Computed values

[HSE06 on r2SCAN geometries] amorphous InGaZnO4, O atom (bonded to 1 In and 3 Ga; 3.09 Å from the defect) at interstitial H (charge -1; as H on metal; nearest metals Ga at 1.6 Å, Zn at 1.8 Å, Zn at 2.9 Å, Ga at 3.1 Å and Zn at 3.5 Å) (remark: such values missed their lab check; a learned potential made the glass; usually not the lowest form at this charge; includes a lasting rearrangement of the glass; the sign means little, as η is near 1): electric quadrupole coupling constant C_Q of the O-17 nucleus = -2.72 MHz